NiAl [Pm-3m, No. 221], large monolayer-high island on the (110) surface, unreconstructed, Wulff shape at 0 K from the step along [1-10], the step along [1-11] and the step along [001] by LDA on rescaled PBEsol geometries (remark: the same calculation in r2SCAN+rVV10 missed its lab check) -> ratio of maximum to minimum island width 1.53, island perimeter fraction of [1-10]-oriented steps 45 %, island perimeter fraction of [1-11]-oriented steps 1 %, island perimeter fraction of [001]-oriented steps 53 %
Pca2₁ HfO2 with Sc on 6.25% and Nb on 6.25% of the cation sites, stress-free, one quasi-random Hf28Sc2Nb2O64 cell by DFT-LDA (remark: not checked against measurements) -> a-axis lattice parameter 5.174 Å, unit-cell parameter b 4.965 Å, unit-cell edge c 4.988 Å
BHBr* → BH* + Br* on Mo(110) by non-spin-polarized r²SCAN+rVV10//rev-vdW-DF2 (remark: the same calculation in rev-vdW-DF2 missed its lab check; these minima needn't be the lowest) -> forward activation energy from the local minimum immediately preceding the transition state 0.067 eV, activation energy for the back reaction from the local minimum just after the saddle point 0.550 eV
clean (0001) surface of ruthenium, RuO4 adsorbed on a full inhibitor layer of (dimethylamino)trimethylsilane (bound by SiMe3(NMe2) → SiC5H14N* + ½ H2; 1.9 per nm²), less one molecule per cell,, 1.57 nm² cell by r²SCAN+rVV10 -> closest O···Ru contact, O of the molecule to Ru of the surface 1.94 Å, precursor Ru height relative to the top of the undisturbed layer (highest heavy atom) -1.8 Å, total Bader charge of the adsorbed molecule -1.47 e